Calculated properties

With r²SCAN+rVV10, we obtain for the band of the bend of OH bonded to Si (mixed with the Si-O stretch of OH bonded to Si; motion of the slab's own bonds; 5 modes per cell) at the reacting site after the step Hf-O-H* + ZrCl4 → Hf-O-ZrCl3* + HCl (earlier: HfCl4 binds at O-H and loses Cl as HCl, then H2O replaces the grafted group's Cl with OH, releasing HCl (three times)) on α-cristobalite SiO2(101) with 4.9 single silanols per nm² (1.6 nm² cell) (remark: such values missed their lab check in r2SCAN+rVV10; the product may have lower forms) a ν̃_harm of the band's lowest-wavenumber component of 863 cm^-1, a highest harmonic normal-mode frequency within the band of 932 cm^-1, a harmonic vibrational frequency for an electric field normal to the surface of 911 cm^-1 and a harmonic frequency ω as probed by a surface-parallel IR field of 904 cm^-1.